DFT results

ScRh2Bi (space group Fm-3m) by r²SCAN => absorption cross section per unit volume of a small sphere in water from 400 to 700 nm 14 μm²/μm³, absorption cross section per unit volume of a small sphere in water from 700 to 1350 nm 6.3 μm²/μm³